monoclinic ZrO<sub>2</sub>, defect pair of Zr-site La and Zr-site Ge, charge 0, spin 1/2, about C1 symmetry, nucleus: Zr with 7 O at 2.06 to 2.21 Å, 2.18 Å from the atom with the most spin by r2SCAN on HSE06 geometries (remark: a lower, rearranged state exists; the isotropic part is numerically unsure by about 3 MHz; the isotropic part lacks core polarization; in a test radical the isotropic part was over 25% off the all-electron value) -> isotropic ⁹¹Zr hyperfine coupling a 6.10 MHz